compound, space group, method, La 5d orbital occupancy per atom, mean energy of the filled lanthanum 5d states measured from the valence band edge [eV], La 4f orbital occupancy per atom, mean energy of the filled lanthanum 4f states measured from the valence band edge [eV], Lu 5d orbital occupancy per atom, mean energy of the filled lutetium 5d states measured from the valence band edge [eV]
LaLuO3, R-3c, r²SCAN, 1.2, -2.58, 0.2, -1.78, 1.2, -2.74